Calculated properties

crystal, space group, case, theory, computed band gap E_g [eV]
MnRh2Sn, "Fm-3m, No. 225", cell parameters taken from MnRh2Ge, WC, 0.0
SiGeC14, Imm2, -1.5% biaxial strain in the (001) plane, PBE, 1.4